Simulation summary

[PBEsol] trigonal SrMg2Sb2O8 [P-3]: average high-frequency dielectric constant = 2.951, directionally averaged long-wavelength refractive index = 1.718, birefringence (n_e − n_o) = 0.009
[HSE06] tetragonal CuAuInAlTe4 [I-4], +0.8% biaxial strain parallel to (110): mean atomic volume = 30.5 Å³/atom
[PBEsol] Ti2WGe2 [P4/mbm]: bulk modulus B_0 = 180 GPa
[LDA] triclinic C8H9N3O2Se2 [P-1]: bulk modulus B_0 = 18 GPa
[HLE17] monoclinic Hf3S5Se [Cm], sheared by +1.5% between the [010] and [100] axes (remark: doubtful): effective mass of electrons = 0.69 m0
[HSE06] tetragonal HfNi2Zn [P4/mmm]: mean atomic volume = 14.0 Å³/atom
[LDA] La3Te4 [I-43d], +2% uniaxial strain along [110]: calculated energy gap = 0.00 eV
[rev-vdW-DF2] monoclinic VSnTaS6 [Cm]: heat of formation = -0.87 eV/atom
[MACE-MPA-0 (machine-learned potential)] rhombohedral PtV2Ge4 [R-3m]: Hill shear modulus = 53.30 GPa, Young's modulus (Voigt–Reuss–Hill average) = 139.4 GPa, elastic stiffness constant C11 = 154.5 GPa, elastic stiffness constant C12 = 87.60 GPa, elastic stiffness constant C13 = 105.4 GPa, elastic stiffness constant C33 = 205.4 GPa
[SCAN] monoclinic MgSiAsP [C2], ordered, space group I212121: calculated energy gap = 1.54 eV
[OFR2] PtMn [P4/mmm] (remark: doubtful: the run may have ended in a false, metastable or unconverged electronic or spin state): DOS near E_F (about ±0.4 eV) = 0.466 states/eV per atom
[rSCAN] cubic Sr2RuAlO6 [Fm-3m] (remark: not the ground state): magnetization M = 0.30 μB/atom
[PET-OMat-S (machine-learned potential)] orthorhombic CoPt [Amm2] (remark: without LO-TO splitting): ω_max(Γ) = 213 cm-1
[WC] orthorhombic RbAg3Cl6 [Cmmm] (remark: doubtful: it includes the strain energy of another functional's geometry): heat of formation = -0.78 eV/atom
[SOGGA] tetragonal Co4PtSi5 [P4/m]: DOS near E_F (about ±0.2 eV) = 0.654 states/eV per atom, spin polarization near E_F = -13.51 %, largest on-site spin moment = 0.302 μB
[HSE06+D3(BJ)] triclinic C12H14N4O6Zn [P-1], at a pressure of 0.5 GPa: effective mass of electrons = 1.70 m0